Computed values

NH3 adsorbed on the (111) face of iridium already covered with 1.9 cyclopentadienyl ligands per square nanometer (1.61 nm² cell) was studied in rev-vdW-DF2 (remark: the layer has a lower arrangement that the search missed), where its net Bader charge on the adsorbate equals 0.18 e, its work function change on adsorption equals -0.35 eV and its highest harmonic wavenumber of the adsorbate equals 3421 cm-1.